Task: estimate the rev-vdW-DF2//r2SCAN+rVV10 result for the reaction AsH3(g) → AsH2* + H* (dissociative adsorption; AsH2 goes to the Si adatom and H to the Si rest atom) at an adatom and the nearest rest atom (bare Si and bare Si) on clean adatom-covered Si(111)-(2×2) surface (1.54 nm² simulation cell) (remark: r2SCAN+rVV10 missed its lab check on barriers).
Answer: activation energy with respect to the adsorbed reactant 0.06 eV, TS energy vs. separated reactants -0.17 eV and reverse reaction barrier 1.71 eV

Task: estimate the rev-vdW-DF2//r2SCAN+rVV10 result for the reaction Cl* + SiHCl3 → H* + SiCl4 on Si0.5Ge0.5(100)-(2×1), with one Cl on each dimer atom (1.22 nm² cell) (remark: r2SCAN+rVV10 missed its lab check on barriers; one random arrangement of the alloy).
Answer: energy barrier with respect to the adsorbed state 1.66 eV and apparent activation energy relative to the separated reactants 1.41 eV